Simulation summary

At the DFT (r2SCAN) level, the (10-10) facet of hexagonal CaO (burnt lime) (P63/mmc) shows an E_vac − E_VBM of 2.75 eV.
At the hybrid DFT (HSE06) level, tetragonal Cu2BeSnSe4 (I-4) shows a calculated direct gap Eg^dir of 1.30 eV, a calculated electronic band gap Eg with SOC included of 1.23 eV, a calculated density of 5.45 g/cm^3 and a ΔE vs. competing phases of -3 meV atom⁻¹.
According to r2SCAN+rVV10, orthorhombic Y2CdSe4(110) surface (Pnma) has an E_surf of 0.74 J m-2.
According to RPBE, tetragonal Fe4BAs2 (I4/mcm) (compare: mixture) has a V_RPBE of 12.36 Å³ per atom, an E_form (GGA-RPBE) of -0.120 eV per atom and a highest RPBE on-site magnetic moment of 2.05 μ_B.
According to DFT (r2SCAN), rhombohedral ScIn3Se6 (R3) has a r2SCAN electronic dielectric constant of 10.07.
At the DFT (r2SCAN) level, Li2Si2O5 (Pbcn) shows a magnetic moment of 0.00 μB/atom.
At the DFT (r2SCAN) level, cubic Hf6TiN8 (Fm-3m) shows an E_form of -1.90 eV per atom.
According to DFT (r2SCAN), the (11-21) surface of FeNiP (P-62m) has an E_surf of 1.29 J m-2.